First-principles data

| formula | space group | system | method | remark | pairwise interaction energy ΔE_int (positive = repulsive) [eV] |
|---|---|---|---|---|---|
| CdPd7Si4 | P1 | closely spaced dopants | PET-OMAD-S (machine-learned potential) | doubtful: the cells may differ in a second way, such as a distortion that only some of them made, so their differences needn't come from the stated change | -0.809 |
| Na5MgAg2O4 | C2 | close pair | PET-OMAD-S (machine-learned potential) | - | 0.617 |